| Crystal | Space group | Functional | Result |
|---|---|---|---|
| tetragonal CaCu₂S₂ (calcium copper sulfide) | I4₁/amd | DD-r²SCANH with spin-orbit coupling | theoretical band gap 3.0 eV |
| tetragonal Ti₂FeCoSb₂ (titanium iron cobalt antimonide) | P4̄m2 | GGA-PBE | formation energy from the elements -0.5 eV per atom |